clean C54-TiSi$_{2}$(001) slab, surface Ti atom (bonded to 7 Si, and to Cl of the adsorbate; 0.1 Å above the adsorbate-free surface's top heavy atom) beside reacted HCl (split into Cl (on Ti) and H (on Si and Ti)), coverage 0.64 per nm² by r2SCAN on r2SCAN+rVV10 geometries (remark: the thin slab distorts; the surface is metastable, as it has a lower form; includes a rearrangement of the slab; other products may be lower) -> ground-state QTAIM charge of Ti 1.29 e, Bader charge of Ti with the core hole (hole charge included) 0.90 e
clean TiN(100), surface Ti atom (bonded to 5 N, and to O of the adsorbate; 0.1 Å below the adsorbate-free surface's top heavy atom) beside intact adsorbed H2O2, coverage 0.86 per nm² by r2SCAN on r2SCAN+rVV10 geometries (remark: at best metastable, as a reacted form is lower) -> ground-state QTAIM charge of Ti 1.85 e, Bader charge of Ti with the core hole (hole charge included) 1.48 e